We ran r²SCAN molecular dynamics on the recoil ejection of Ti from the surface of TiN(100) after 11.2 per nm² N-to-2 O replacements on the bare surface (Ti atom 0.44 Å below the topmost atom, with 5 Ti-O bonds to the surface, 11.6 eV recoil along the outward surface normal, 0.71 nm² cell, 0 K, single trajectory) and found that its titanium height increase Δh at 8.05 fs is 0.54 angstrom, its titanium height increase Δh at 16.75 fs is 1.07 angstrom, its titanium height increase Δh at 24.8 fs is 1.52 angstrom, its titanium height increase Δh at 36.21 fs is 2.05 angstrom, its titanium height increase Δh at 50.79 fs is 2.57 angstrom and its titanium height increase Δh at 67.63 fs is 3.05 angstrom.